According to r2SCAN, an H atom (neighbours Ga at 1.70 Å (which has 4 O), Zn at 1.87 Å (4 O); nearest O at 2.30 and 2.39 Å) at interstitial H (charge -1; as H on metal; nearest metals Ga at 1.7 Å, Zn at 1.9 Å, Ga at 2.4 Å, Ga at 2.6 Å and Ga at 3.2 Å) in amorphous InGaZnO4 (cooled at 3 K/ps) (remark: such values missed their lab check, which had only other elements; a learned potential made the glass; usually not the lowest form at this charge) has a ²H quadrupole coupling C_Q (eQV_zz/h) of 0.040 MHz and a quadrupolar asymmetry of 0.68.